## α-cristobalite SiO2(101) with 4.9 single silanols per nm², reaction O-SiH3* + tBuOH → O-SiH2(OtBu)* + H2 (co-reactant's ligand exchange; following O-H* + SiH3(NiPr2) → O-SiH3* + HNiPr2; the grafted Si is bonded to one O of the surface), 1.63 nm² cell
HSE06-D3(BJ)//r²SCAN+rVV10 with a CCSD(T) cluster correction results
remark: r2SCAN+rVV10 missed its lab check on barriers; a higher saddle may lie on the way
activation barrier (from the adsorbed state): 1.87 eV
transition-state energy (relative to the separated reactants): 0.92 eV
reverse barrier (from the adsorbed products): 2.33 eV

## Si(100)-2×1 with the dangling bond of every dimer atom saturated by one I, etch step (*Si)2(*SiI)SiI + H2O(g) → (*Si)2SiI(OH) + *SiHI (H2O breaking the Si-Si dimer bond), lateral cell size: 1.18 nm²
rev-vdW-DF2//r²SCAN+rVV10 results
remark: r2SCAN+rVV10 missed its lab check on barriers; a higher saddle may lie on the way; a lower path may exist; includes the strain of a crowded layer
activation barrier (from the adsorbed state): 2.17 eV
transition-state energy (relative to the separated reactants): 2.01 eV
reverse barrier: 1.38 eV

## H-terminated Ge(001)-(2×1) except at the reaction site, reaction Si3H8(g) → Si3H7* + H* (dissociative adsorption) at the two atoms of one dimer (bare Ge and bare Ge), 2.56 nm² simulation cell
rev-vdW-DF2//r²SCAN+rVV10 results
remark: r2SCAN+rVV10 missed its lab check on barriers
activation barrier (from the adsorbed state): 0.55 eV
transition-state energy (relative to the separated reactants): -0.01 eV
reverse barrier: 1.56 eV
overall barrier (largest rise from any state to a later one): 0.55 eV

## β-Si3N4(0001) with 6.0 NH2 and 6.0 NH per nm², etch step (*N)HfF3 + HCl(g) → *NH + HfClF3(g) (HCl breaking the last Hf-N back bond; once the site has reacted with 2 HF; Hf in place of the reacting Si atom; the site also has a dative bond to *NH2), 1.50 nm² cell
RPBE//r²SCAN+rVV10 results
remark: r2SCAN+rVV10 missed its lab check on barriers; a higher saddle may lie on the way
activation barrier (from the adsorbed state): 1.65 eV
transition-state energy (relative to the separated reactants): 1.16 eV
reverse barrier (from the adsorbed products): 2.04 eV
overall barrier (largest rise from any state to a later one, desorption included): 1.65 eV